First-principles data

DFT-HSE06 predicts that MgAg2GeS4 in I-4 has a calculated lowest direct band-gap energy E<sub>dir</sub> of 2.453 eV. HSE12s predicts that the (110) surface of HfRu2Ge in Fm-3m (6.6 Å film) (remark: doubtful: it includes the strain energy of another functional's geometry) has a γ<sub>surf</sub> of 2.55 J/m². DFT-PBEsol predicts that the (11-20) surface of VHfNbC3 in P3m1 (4.7 Å film) has a calculated bandgap of 0.00 eV. DD-RSH-CAM gives a neutral Ge vacancy (4-fold site) in Ge<sub>2</sub>TeS<sub>2</sub> in Cc, #9 (30-atom simulation cell) a calculated widest band gap in the vicinity of the Fermi level of 2.130 eV and a calculated gap between the highest occupied and lowest unoccupied levels of 2.130 eV. DFT-HSE06 predicts that the (100) Pd<sub>8</sub>CuIn<sub>2</sub> surface in C2/m, #12 (film thickness 6.7 Å) (remark: doubtful: it includes the strain energy of another functional's geometry) has a γ<sub>surf</sub> of 1.42 J/m². PET-MAD-S 1.6 (machine-learned potential) gives AgCuHgSiS<sub>4</sub> in I-4, #82 a volume per atom of 20.8 Å3/atom. HISS gives a sheet of TiP2O6F2 in P-3m1 (3 layers) an electron affinity (EA) of 4.86 eV. HSE12 gives the (100) LaCoNiP<sub>2</sub> surface in I-4m2, #119 (film thickness 7.6 Å) (remark: doubtful: it includes the strain energy of another functional's geometry) a γ<sub>surf</sub> of 1.41 J/m². DFT-HSE06 gives In substituting for Cu in 2H-CuAlO2 in P63/mmc (1 in 8) (remark: doubtful: it includes the strain energy of another functional's geometry) a substitution energy E<sub>sub</sub> of 1.50 eV. SevenNet-l3i5 (machine-learned potential) predicts that ZrV<sub>6</sub>Fe<sub>2</sub> in C2/m, #12 has a bulk modulus of 148 GPa. DFT-HSE06 predicts that a neutral Zn-on-Y antisite defect (next to 2 Se, 3 Te and 1 Zn) in Y<sub>8</sub>ZnTe<sub>4</sub>Se<sub>3</sub> in R-3m, #166 (supercell size: 32 atoms, reference: pure elements) (remark: doubtful: it includes the strain energy of another functional's geometry) has a formation energy of 2.11 eV. MS1 gives a neutral Al-on-Ru antisite defect (next to 4 Al, 9 Cu and 1 Ru) in Ru<sub>2</sub>Cu<sub>7</sub>Al<sub>3</sub> in P3m1, #156 (supercell size: 36 atoms, reference: pure elements) (remark: doubtful: it includes the strain energy of another functional's geometry) a formation energy of -1.32 eV. DFT-HSE06 gives In substituting for Pd (site 3 of 3) in La2Pd4GaAs3 in C222 (1 in 12) (remark: doubtful: it includes the strain energy of another functional's geometry) a substitution energy E<sub>sub</sub> of 1.78 eV. SCAN gives Ti<sub>5</sub>Al<sub>11</sub> in P4mm, #99 a density of states within about 0.4 eV of the Fermi energy of 0.426 states/eV per atom. DFT-HSE06 gives the (11-20) RhNiCu<sub>2</sub> surface in R-3m, #166 (film thickness 3.9 Å) a net spin moment of 0.39 Bohr magnetons per atom. DFT-PBEsol gives Sc<sub>3</sub>Hf in Pmmn, #59 an aggregate shear-wave velocity V<sub>S</sub> of 2.668 km/s and a Debye temperature from elastic constants of 311.2 K. DFT-PBEsol gives a Se-for-Cl substitution in H<sub>4</sub>MnO<sub>2</sub>Cl<sub>2</sub> in C2/m, #12 (1 out of 8) (remark: not the ground state) a substitution energy E<sub>sub</sub> of 1.97 eV. DFT-HSE06 predicts that Ti3SiO8 in Immm (remark: doubtful: it includes the strain energy of another functional's geometry) has a ΔH<sub>mix</sub> relative to TiO<sub>2</sub> (P42/mnm) and SiO<sub>2</sub> (P42/mnm) of 47.64 meV/atom. HSE12s+SOC gives a nanosheet of Sb<sub>2</sub>AsSe<sub>2</sub> in C2/m, #12 (layer count 1) a calculated lowest direct band-gap energy E<sub>dir</sub> of 1.220 eV. rVV10 predicts that GeAsSe in C2/m, #12 has a softest optical mode frequency at q = 0 (negative if unstable) of 40.84 cm-1. DFT-PBEsol predicts that the (010) surface of Ag2CuZn3 in Cmmm (12.6 Å film) has a workfunction of 4.71 eV. MS-B86bl predicts that the (010) Y<sub>2</sub>ScAu surface in Imm2, #44 (film thickness 12.7 Å) has a density of states within about 0.2 eV of the Fermi energy of 1.374 states/eV per atom. DFT-r2SCAN gives KReCl<sub>5</sub>F in I4mm, #107 a density of states within about 0.4 eV of the Fermi energy of 0.479 states/eV per atom, a spin polarization around the Fermi energy of 99.92 % and a highest spin moment of any atom of 1.650 μB. r2SCAN+SOC predicts that the (11-20) LuPtP surface in P-6m2, #187 (film thickness 4.1 Å) has a γ<sub>surf</sub> of 1.59 J/m².